Calculated properties

Compound, Space group, Functional, Bulk modulus B0 [GPa]
Ga2TeSe, P3m1, MACE-MPA-0+D3(BJ) (machine-learned potential), 30
TiPtSe4, P-3m1, PBE+D3(BJ), 53
AgCuSn intermetallic, "I4/mmm, no. 139", PET-OMat-S (machine-learned potential), 76
magnesium cadmium zinc oxide MgCdZn4O6, "Cm, no. 8", DFT-PBE, 120